DFT results

Calculations on SrMg2Ni9 (P4/mbm) (elements: metals) with r2SCAN yield a formation energy of the most stable exchange antisite pair of 0.95 eV.

With r²SCAN+rVV10, we obtain for a (100) slab of triclinic (SF₆)(F₂) (P1̄) a γ_surf of 0.10 J/m^2.

Calculations on Sr3PbGa2Ta2O12 (R-3) with r2SCAN yield a D_calc of 7.84 g/cc, an energy above the lowest-energy combination of other phases of 13 meV per atom and an atomisation energy per atom of 6.01 eV atom⁻¹.

With HSE06, we obtain for monoclinic (H₃O)₂SnCl₆·8H₂O (P2₁/c) a calculated band gap of 4.66 eV.